Simulation summary

1. MnCd$_{2}$S$_{3}$ (space group Cm, no. 8): r2SCAN magnetization M 0.00 μB/atom
2. Zn$_{3}$Pd (space group I4/mmm, no. 139): r2SCAN magnetization M 0.00 μB/atom
3. C16 Zr2Ni (space group I4/mcm), (111) surface, no spin: r2SCAN surface energy per unit area 1.97 J/m2
4. Au$_{2}$O$_{7}$Se$_{2}$ (space group Pba2, no. 32): r2SCAN+rVV10 magnetization M 0.00 μB/atom
5. ordered MgSe$_{0.75}$S$_{0.25}$(110) slab (space group P-43m, no. 215): r2SCAN+rVV10 surface energy per unit area 0.66 J/m2
6. Ni$_{4}$Fe (space group I4/m, no. 87): r2SCAN E$_{f}$ -0.06 eV/atom
7. Ta$_{2}$Ti$_{3}$C$_{4}$ (space group C2/m, no. 12): r2SCAN volume 11.6 Å3/atom
8. epsilon-Ti2N (space group P42/mnm): r2SCAN magnetization M 0.00 μB/atom